Calculated properties

When a (100) slab of Ru$_5$Si$_3$ (Pbam) (top layer half a layer of RuSi, then Si) is calculated with r²SCAN, the isotropic surface stress f (tensile positive) is 3.1 N/m.
We ran r2SCAN+rVV10 with HSE06 band edges on interstitial Sc in ScInSe2 (R3m) (remark: further charges may be stable) and found that its (+1/0) defect level above the top of the valence band is 0.39 eV and its (+1/0) defect level below the bottom of the conduction band is 0.00 eV.
We ran r²SCAN on a (10-10) slab of moissanite-6H (silicon carbide) (top layer SiC, then SiC) and found that its specific surface energy is 3.34 J/m^2. Experimentally, SiC (phase not stated) has a mean surface energy of 2.8 J/m² (ceramic).
When Sr$_3$Pd (Cmcm) is calculated with r2SCAN+rVV10, the E$_{form}$ is -0.33 eV per atom.
We ran r2SCAN+U on a (130) slab of MnTiSb$_2$O$_8$ (Cmmm) (top layer half a layer of Sb, then 2 O) and found that its specific surface energy is 0.86 J/m^2.
When a Tm dopant on a Sr site (Tm$_{Sr}$) in K$_2$SrP$_4$O$_{12}$ (I-4) is calculated with r2SCAN with HSE06 band edges (remark: further charges may be stable), the non-4f unpaired-electron count for net charge +1 is 0.00 and the non-4f unpaired-electron count for net charge 0 is 1.
When a random substitutional alloy of GdTi$_{0.125}$Sc$_{0.875}$O$_3$ (Pnma) is calculated with r2SCAN+U, the mean nearest-neighbour Ti–O distance is 2.06 Å and the mean nearest-neighbour Sc–O distance is 2.10 Å.
We ran HSE on a Cr dopant on a Ga site (Cr$_{Ga}$) in beta-gallium(III) oxide (C2/m) (site 4i at 0.34 0 0.19) and found that its no-phonon line energy for electron trapping by the defect in charge state +1 is 2.99 eV, its Franck-Condon shift d$_{FC}$ for capture of an electron by a center of charge +1 is 0.99 eV, its mean energy of the phonons coupled to electron capture by a center of charge +1 is 85 meV, its S (Huang–Rhys, lower bound) for e⁻ capture at q = +1 is 11.6, its configuration-coordinate crossing-point barrier for electron capture by the +1 charge state is 1.01 eV and its luminescence band maximum for radiative capture of an electron by the defect with charge +1 is 2.00 eV.
When a (10-11) slab of Ba$_3$V$_2$O$_3$S$_4$ (P6$_3$) (top layer S, then BaS, from the bulk band edges) is calculated with r²SCAN, the ionization potential is 3.93 eV.
When La on Hg's site in CuHg2AlTe4 (Pmn21) is calculated with r2SCAN+rVV10 with HSE06 band edges, the (+1/-1) defect level above the top of the valence band is 0.79 eV and the (+1/-1) defect level below the bottom of the conduction band is 0.22 eV.
When a (110) slab of Sr$_3$Ga$_2$P$_4$ (C2/c) (top layer Sr, then P) is calculated with r²SCAN, the specific surface energy is 0.72 J/m^2.
We ran r2SCAN+rVV10 with HSE06 band edges on interstitial Pd (Pd$_{i}$) in PdGeS$_3$ (C2/m) (remark: further charges may be stable) and found that its unpaired electron number in the q = +2 state is 0.00, its unpaired electron number in the q = +1 state is 1 and its unpaired electron number in the q = 0 state is 0.00.
We ran r²SCAN on O on N's site next to Ti on Al's site in wurtzite AlN (P63mc) and found that its lowest energy found at a separation of 3.08 Å relative to the nearest-neighbor pair (charge state +2) is -0.16 eV, its lowest energy found at a separation of 3.64 Å relative to the nearest-neighbor pair (charge state +2) is -0.30 eV and its lowest energy found at a separation of 4.37 Å relative to the nearest-neighbor pair (charge state +2) is -0.36 eV.
When interstitial O (O$_{i}$) in HfGe$_2$O$_6$ (C2/c) (in the growth that favours it most) is calculated with r2SCAN with HSE06 band edges (remark: further charges may be stable), the ΔH$_f$ (E$_F$ = E$_{VBM}$ + E$_g$/2) is 2.80 eV.
When the Na-O pair (Na$_{Ca}$–O$_{F}$) in cubic calcium fluoride is calculated with HSE (remark: the host may rearrange around Na_Ca–O_F(+1)), the magnetic moment (q = +1) is 1 μ_B.
When Se on Br's site in Nb3SBr7 (P3m1) (site 3d at 0.83 0.17 0.73) is calculated with r2SCAN+rVV10 with HSE06 band edges, the unpaired electron number in the q = +1 state is 0.00, the unpaired electron number in the q = 0 state is 1 and the unpaired electron number in the q = -1 state is 0.00.